r2SCAN predicts that AgInGa4Te3SSe4 [Cm] (remark: doubtful) has a reciprocal of the direction-averaged inverse hole effective mass of 0.679 mₑ. optB86b-vdW predicts that Cs2Ag3H5 [C2/m] has a reciprocal of the direction-averaged inverse hole effective mass of 1.237 mₑ. HSE06+D3(BJ) predicts that RbTaOIBr3 [P1] (remark: doubtful) has a reciprocal of the direction-averaged inverse hole effective mass of 1.017 mₑ. HISS predicts that NaCaYF6 [P3] (remark: doubtful) has a reciprocal of the direction-averaged inverse hole effective mass of 2.023 mₑ. AK13 predicts that SbGa3Se4TeS [Cm] (remark: doubtful) has a reciprocal of the direction-averaged inverse hole effective mass of 1.550 mₑ. PBEsol gives Mg4CdZnO6 [Pm] (remark: doubtful) a reciprocal of the direction-averaged inverse hole effective mass of 1.737 mₑ. BLYP+D4+SOC gives FrLi3S2 [P-3m1] a reciprocal of the direction-averaged inverse hole effective mass of 2.831 mₑ, an arithmetic mean of the Voigt and Reuss shear moduli of 4.11 GPa, a polycrystalline Young's modulus (Hill) of 10.55 GPa, a C11 of 15.35 GPa and a C12 of 7.13 GPa. LDA predicts that BAl3P3As [Pmm2] has a reciprocal of the direction-averaged inverse hole effective mass of 0.309 mₑ, an arithmetic mean of the Voigt and Reuss shear moduli of 53.08 GPa, a polycrystalline Young's modulus (Hill) of 135.0 GPa, a VRH Poisson's ratio of 0.271 and an empirical Vickers hardness estimate of 8.016 GPa. mTASK predicts that K2HgSe [Fm-3m] has a reciprocal of the direction-averaged inverse hole effective mass of 0.856 mₑ. r2SCAN gives Rb2P5N [Fmmm] a reciprocal of the direction-averaged inverse hole effective mass of 0.469 mₑ and a maximum zone-centre vibrational frequency of the computational cell of 1303 1/cm. PBEsol gives Al2AsSb [R3m] a reciprocal of the direction-averaged inverse hole effective mass of 0.191 mₑ, an arithmetic mean of the Voigt and Reuss shear moduli of 33.32 GPa, a polycrystalline Young's modulus (Hill) of 84.54 GPa, a C11 of 110.3 GPa and a C12 of 37.87 GPa. PBEsol predicts that CaPb4S5 [Immm] has a reciprocal of the direction-averaged inverse hole effective mass of 0.202 mₑ, an arithmetic mean of the Voigt and Reuss shear moduli of 32.85 GPa, a polycrystalline Young's modulus (Hill) of 83.42 GPa, a VRH Poisson's ratio of 0.270, a polycrystalline longitudinal sound velocity of 3.915 km/s and a transverse acoustic velocity vT in polycrystalline form of 2.199 km/s. rSCAN predicts that NaMgTlF4 [I4mm] has a reciprocal of the direction-averaged inverse hole effective mass of 1.027 mₑ. LDA gives K2CdGeS4 [I-4] a reciprocal of the direction-averaged inverse hole effective mass of 0.805 mₑ, a C11 of 71.95 GPa, a C12 of 26.80 GPa, a C13 of 23.53 GPa and a C33 of 28.84 GPa. TM gives gallium orthoarsenate (GaAsO4) [F-43m] (remark: doubtful) a reciprocal of the direction-averaged inverse hole effective mass of 2.250 mₑ. r2SCAN predicts that ScAl5N6 [P-4m2] (remark: doubtful) has a reciprocal of the direction-averaged inverse hole effective mass of 1.245 mₑ.